crystal & symmetry & method & result \\
\hline
Ni3Sb2Te2 & Cm & r2SCAN+rVV10 & plasma frequency for light polarized along a 4.52 eV; ω$_{p}$ (E ∥ b) 4.89 eV; plasma frequency along the c axis 4.32 eV; maximum plasma frequency over all directions 4.89 eV \\
Nb2PdTe6 & C2/m & r2SCAN+rVV10 & plasma frequency for light polarized along a 0.81 eV; ω$_{p}$ (E ∥ b) 2.88 eV; plasma frequency along the c axis 1.20 eV; maximum plasma frequency over all directions 2.88 eV \\
Sn4SbTe7 & P-3m1 & r2SCAN+rVV10 & plasma frequency for light polarized along a 2.73 eV; ω$_{p}$ (E ∥ b) 2.73 eV; plasma frequency along the c axis 2.08 eV; maximum plasma frequency over all directions 2.73 eV \\
AsTeSe$_{3}$ & P2$_{1}$/m & r2SCAN+rVV10 & plasma frequency for light polarized along a 2.82 eV; ω$_{p}$ (E ∥ b) 2.27 eV; plasma frequency along the c axis 0.68 eV; maximum plasma frequency over all directions 2.83 eV \\
SrInBi & Pnma & r2SCAN+rVV10 & plasma frequency for light polarized along a 1.09 eV; ω$_{p}$ (E ∥ b) 1.69 eV; plasma frequency along the c axis 1.34 eV; maximum plasma frequency over all directions 1.69 eV \\
BaHgIn & Imm2 & r2SCAN+rVV10 & plasma frequency for light polarized along a 2.72 eV; ω$_{p}$ (E ∥ b) 2.36 eV; plasma frequency along the c axis 2.59 eV; maximum plasma frequency over all directions 2.72 eV \\
Y2PdSe & R-3m & r2SCAN+rVV10 & plasma frequency for light polarized along a 3.21 eV; ω$_{p}$ (E ∥ b) 3.21 eV; plasma frequency along the c axis 3.43 eV; maximum plasma frequency over all directions 3.43 eV \\
Li$_{2}$CdGe & Fm$\bar{3}$m & r2SCAN+rVV10 & plasma frequency for light polarized along a 6.51 eV; ω$_{p}$ (E ∥ b) 6.51 eV; plasma frequency along the c axis 6.51 eV; maximum plasma frequency over all directions 6.51 eV \\
CsTl$_{4}$Sb$_{2}$ & R$\bar{3}$m & r2SCAN+rVV10 & plasma frequency for light polarized along a 4.09 eV; ω$_{p}$ (E ∥ b) 4.09 eV; plasma frequency along the c axis 1.20 eV; maximum plasma frequency over all directions 4.09 eV \\
Nb4As3 & Cmcm & r2SCAN+rVV10 & plasma frequency for light polarized along a 2.49 eV; ω$_{p}$ (E ∥ b) 2.30 eV; plasma frequency along the c axis 2.63 eV; maximum plasma frequency over all directions 2.63 eV \\
niobium triselenide (NbSe$_{3}$) & P2$_{1}$/m & r2SCAN+rVV10 & plasma frequency for light polarized along a 0.91 eV; ω$_{p}$ (E ∥ b) 2.84 eV; plasma frequency along the c axis 0.55 eV; maximum plasma frequency over all directions 2.84 eV \\
Sc$_{3}$Pt$_{2}$ & P$\bar{3}$m1 & r2SCAN+rVV10 & plasma frequency for light polarized along a 3.84 eV; ω$_{p}$ (E ∥ b) 3.84 eV; plasma frequency along the c axis 4.15 eV; maximum plasma frequency over all directions 4.15 eV \\
NaSn$_{3}$Se$_{4}$ & Cmmm & r2SCAN+rVV10 & plasma frequency for light polarized along a 2.91 eV; ω$_{p}$ (E ∥ b) 2.60 eV; plasma frequency along the c axis 3.02 eV; maximum plasma frequency over all directions 3.02 eV \\
BaTi$_{4}$Se$_{8}$ & R$\bar{3}$m & r2SCAN+rVV10 & plasma frequency for light polarized along a 2.11 eV; ω$_{p}$ (E ∥ b) 2.11 eV; plasma frequency along the c axis 0.36 eV; maximum plasma frequency over all directions 2.11 eV \\
PtSbTe & P213 & r2SCAN+rVV10 & plasma frequency for light polarized along a 4.03 eV; ω$_{p}$ (E ∥ b) 4.03 eV; plasma frequency along the c axis 4.03 eV; maximum plasma frequency over all directions 4.03 eV \\
Ba$_{2}$NbS$_{4}$ & I4/mmm & r²SCAN & plasma frequency for light polarized along a 2.99 eV; ω$_{p}$ (E ∥ b) 2.99 eV; plasma frequency along the c axis 0.14 eV \\
AgTe3 & Im-3m & r2SCAN+rVV10 & plasma frequency for light polarized along a 6.74 eV; ω$_{p}$ (E ∥ b) 6.74 eV; plasma frequency along the c axis 6.74 eV; maximum plasma frequency over all directions 6.74 eV \\
L10 PdPt & P4/mmm & r2SCAN+rVV10 & plasma frequency for light polarized along a 7.63 eV; ω$_{p}$ (E ∥ b) 7.63 eV; plasma frequency along the c axis 7.28 eV; maximum plasma frequency over all directions 7.63 eV \\
zirconium pentatelluride (ZrTe$_{5}$) & Cmcm & r²SCAN & plasma frequency for light polarized along a 0.91 eV; ω$_{p}$ (E ∥ b) 0.15 eV; plasma frequency along the c axis 0.80 eV; mean in-plane plasma energy ħω_p from r²SCAN 0.856 eV \\
Ba$_{2}$RhCu & P6$_{3}$/mmc & r2SCAN+rVV10 & plasma frequency for light polarized along a 1.76 eV; ω$_{p}$ (E ∥ b) 1.76 eV; plasma frequency along the c axis 2.51 eV; maximum plasma frequency over all directions 2.51 eV \\
Pt2Te & Fm-3m & r2SCAN+rVV10 & plasma frequency for light polarized along a 5.51 eV; ω$_{p}$ (E ∥ b) 5.51 eV; plasma frequency along the c axis 5.51 eV; maximum plasma frequency over all directions 5.51 eV \\
ZrGeSi & Cmcm & r²SCAN & plasma frequency for light polarized along a 4.14 eV; ω$_{p}$ (E ∥ b) 2.43 eV; plasma frequency along the c axis 4.39 eV \\
NiRh$_{2}$Se$_{4}$ & C2/m & r2SCAN+rVV10 & plasma frequency for light polarized along a 1.81 eV; ω$_{p}$ (E ∥ b) 1.55 eV; plasma frequency along the c axis 1.74 eV; maximum plasma frequency over all directions 1.84 eV \\
Hf$_{3}$Ir & I$\bar{4}$2m & r2SCAN+rVV10 & plasma frequency for light polarized along a 1.53 eV; ω$_{p}$ (E ∥ b) 1.53 eV; plasma frequency along the c axis 2.29 eV; maximum plasma frequency over all directions 2.29 eV \\